First-principles data

ordered Si<sub>0.5</sub>Ge<sub>0.5</sub> (Imm2, No. 44), (001) biaxial strain, ε = -1% / PBEsol / strain energy E<sub>s</sub> 2.123 meV atom⁻¹ / mean in-plane stress σ<sub>∥</sub> (positive = tensile) -1.516 GPa
Fe5Co6Pt2Ni (P4mm), +3% uniaxial strain along [110], other dimensions held / PET-OMat-S (machine-learned potential) / strain energy E<sub>s</sub> 9.928 meV atom⁻¹ / longitudinal stress in uniaxial tension (+) or compression (−) 8.568 GPa
FeCo<sub>6</sub>Pt<sub>7</sub> (P4/mmm, No. 123), (001) biaxial strain, ε = -1.5% / MACE-MPA-0 (machine-learned potential) / strain energy E<sub>s</sub> 6.542 meV atom⁻¹ / mean in-plane stress σ<sub>∥</sub> (positive = tensile) -5.417 GPa
ordered InP<sub>0.6</sub>As<sub>0.4</sub> (Cm, No. 8), under uniaxial strain of -1.2% in the [010] direction / PBEsol / strain energy E<sub>s</sub> 0.930 meV atom⁻¹ / longitudinal stress in uniaxial tension (+) or compression (−) -0.962 GPa